DFT results

crystal, symmetry, case, functional, result
InGeSbTe4, R3m, -, LDA (VWN), density of states within about 0.4 eV of the Fermi energy 0.323 states/eV per atom
monoclinic GaAlO3 (100), C2/m, 5.8 Å film, MACE-MPA-0 (machine-learned potential), γ_surf 0.6 J/m^2
rock-salt NaH (001), -, 12.0 Å film, WC, computed band gap Eg 3.3 eV
L10 PdNi, P4/mmm, "(110) surface, 9.4 Å film", MACE-MPA-0 (machine-learned potential), γ_surf 1.8 J/m^2